Formula	Space group	Case	Functional	Remark	Result
electron-impact fragmentation of SnF3(NH2) gas into the anion SnF3⁻ and the cation NH2⁺	-	-	B2GP-PLYP-D3(BJ)//ωB97X-D3(BJ)	not checked against measurements	0 K thermochemical limit for the reaction 9.98 eV
c-boron arsenide	-	point defect Cl_As	r²SCAN	the spin is unsure	number of singly occupied orbitals in the +2 charge state 0.0; number of singly occupied orbitals in the +1 charge state 1; local magnetic moment on the Cl atom in charge state +1, within its PAW sphere 0.05 μ_B
the reaction AlCl2* → AlCl* + Cl* on Co(0001)	-	-	harmonic transition-state theory on rev-vdW-DF2	this method missed its lab check on barriers	log10 k_f(200 °C) in s⁻¹ 12.0; log10 k_f(300 °C) in s⁻¹ 12.0; log10 k_f(400 °C) in s⁻¹ 12.0; log₁₀(k_−1/s⁻¹), reverse step, per site with θ = 1 for each reacting adsorbate, T = 300 °C 9.7
4H-silicon carbide	P63mc	point defect W_Si, 4H polytype, quasicubic silicon site, +2 charge state, defect density 1 × 10²⁰ cm⁻³, without phonon-electron scattering, orientational average	PBEsol (partly with r2SCAN force constants) + T-matrix and Boltzmann transport	the same calculation in r2SCAN missed its lab check on dopants that give free carriers; the defect's scattering is probably a little low; from a small supercell, whose images affect the defect strongly	lattice thermal conductivity κ_L at 300 K including only the force-constant perturbation of the defect 272 W/(m·K)